First-principles data

cyclo-CCCH2CH2CH(O)CH adsorbed on Ru(0001) was studied in rev-vdW-DF2, where its shortest O-Ru distance (adsorbate O, surface Ru) equals 2.10 Å, its shortest C-Ru distance (adsorbate C, surface Ru) equals 1.99 Å, its intramolecular O–C bond length of the adsorbed species equals 1.46 Å and its longest carbon-carbon bond length in the adsorbate equals 1.57 Å.